| Formula | Symmetry | Functional | Bulk modulus [GPa] |
|---|---|---|---|
| Pt2AuCuPd4 | I4/mmm | EAM (force field) | 218 |
| Cd3Zn2Se2Te3 | Imm2 | PBEsol | 49 |
| ZnCd5Se3Te3 | Pm | PBEsol | 47 |
| PdNi5 | P-62m | SevenNet-0 (machine-learned potential) | 208 |
| LaYBi | P4/nmm | HSE06 | 55 |
| Sr2AsCl | R-3m | PBEsol | 31 |
| Ta10CuPd | P-1 | PBEsol | 208 |
| Y2CuGa | Fm-3m | SevenNet-0 (machine-learned potential) | 65 |
| Zn12SbAs7O24 | P1 | r²SCAN | 33 |
| Fe5Co | P2/m | PBEsol | 205 |
| Ga2AlAs3 | P31m | PET-MAD-S 1.6 (machine-learned potential) | 67 |
| Cu3Ga3S2O4 | P-1 | SevenNet-0 (machine-learned potential) | 84 |
| Zr4TaNbSi4 | P4/m | r²SCAN | 162 |
| Li5Sc3 | Cmmm | PET-OMAD-S (machine-learned potential) | 28 |
| MnPd3PtZn3 | Pmmm | r²SCAN | 164 |
| Cu21SiGe2 | Immm | PET-MAD-S 1.6 (machine-learned potential) | 132 |